{"compound": "strontium titanium oxide (Sr2Ti3O8)", "space_group": "Cmm2, orthorhombic", "method": "DFT (r2SCAN)", "magnetic moment [Bohr magnetons per atom]": 0.0}
{"compound": "lithium yttrium arsenide (Li3YAs2)", "space_group": "P-3m1, trigonal", "method": "DFT (r2SCAN)", "theoretical band gap E_g [eV]": 0.5}
{"compound": "orthorhombic bismuth ferrite", "method": "r2SCAN+U", "formation energy [eV per atom]": -1.5}
{"compound": "rhenium diboride (ReB2)", "space_group": "R-3m, rhombohedral", "system": "spin-orbit: if heavy", "method": "the Boltzmann equation for a metal (r2SCAN, scaled by Ziman's formula, with PBEsol's spin-orbit correction)", "Ziman resistivity ρ_e-ph at T = 77 K (r²SCAN plus SOC correction, if any) [μΩ-cm]": 1.36}
{"compound": "Li2PtIn intermetallic", "space_group": "P4/nmm, tetragonal", "method": "DFT (r2SCAN)", "theoretical band gap E_g [eV]": 0.0}
{"compound": "manganese niobate (MnNb2O6)", "space_group": "P42/mnm, tetragonal", "method": "r2SCAN+U", "largest local moment [Bohr magnetons]": 4.16, "J_s [T]": 0.00, "ferromagnetic stabilization energy relative to the lowest competing magnetic order [meV per magnetic atom]": -7}
{"compound": "lutetium molybdenum oxide (Lu5Mo2O12)", "space_group": "C2, monoclinic", "system": "temperature: 300", "method": "r2SCAN+U", "Γ_4ph/Γ_total of heat-carrying phonons at 300 K (r2SCAN+U, BTE) [%]": 4.5, "MFP above which phonons contribute half of κ_L at 300 K from the Boltzmann transport equation with r²SCAN+U [nm]": 41.4}
{"compound": "NiAs-type IrSb", "system": "(11-20) face", "method": "DFT (r2SCAN)", "work function [eV]": 5.0}
{"compound": "copper vanadium telluride (Cu2VTe2)", "space_group": "R-3m, rhombohedral", "method": "Meep, on r2SCAN with the gap of HSE06", "WGP extinction ratio at 193 nm [dB]": 31.0, "transmission of the wire grid at 193 nm [%]": 25}
{"compound": "Be2Ge3O8", "space_group": "Pmn21", "method": "DFT (r2SCAN)", "formation energy [eV per atom]": -2.2}
{"compound": "MgHf4S8", "space_group": "F-43m", "method": "r2SCAN+rVV10", "reflectance difference between polarizations at 555 nm [points]": 0}
{"compound": "BaGe2O5", "space_group": "Cmce", "method": "hybrid DFT (HSE06)", "theoretical direct band gap [eV]": 3.91, "theoretical energy gap including spin-orbit interaction [eV]": 3.91}
{"compound": "strontium hafnium antimonide (Sr4HfSb4)", "space_group": "P-43n, cubic", "method": "r2SCAN+rVV10", "ρ [g/cm^3]": 5.12, "decomposition energy (negative if stable) [meV per atom]": 18, "cohesive energy per atom [eV per atom]": 3.96}
{"compound": "In2Te3S2", "space_group": "C2/m, monoclinic", "method": "r2SCAN+rVV10", "shear elastic modulus [GPa]": 10, "Young's modulus of elasticity [GPa]": 26}
{"compound": "Ca4AuTe3", "space_group": "Pm-3m", "method": "DFT (r2SCAN)", "bulk elastic modulus [GPa]": 39}
{"compound": "calcium scandium carbide (CaScC)", "space_group": "R3m, rhombohedral", "method": "DFT (r2SCAN)", "bulk elastic modulus [GPa]": 44}